First-principles data

Task: estimate the HSE06+D3(BJ) result for a neutral Mo vacancy (V(Mo)) (next to 5 Se and 1 Te) in Ta2Mo2Se7Te (space group Pm, #6) (vs. pure elements, 24 atoms/cell) (remark: doubtful: it includes the strain energy of another functional's geometry).
Answer: formation energy E_f 3.73 eV

Task: estimate the MACE-MPA-0 (machine-learned potential) result for a neutral Ta vacancy in a sheet of Ta2MoS5Se (36-atom cell, from the pure elements).
Answer: formation energy E_f 5.04 eV

Task: estimate the BEEF-vdW result for neutral Ni on the Zn site (Ni(Zn)) in NiCu6Zn (space group P4/mmm, #123) (vs. pure elements, 32 atoms/cell) (remark: doubtful: it includes the strain energy of another functional's geometry).
Answer: formation energy E_f 0.04 eV

Q: What does r2SCAN+rVV10 give for a neutral Y vacancy (site 3 of 3) in Y5S7 (space group C2/m) (36-atom cell, S-rich)?
A: The formation energy E_f is -2.01 eV.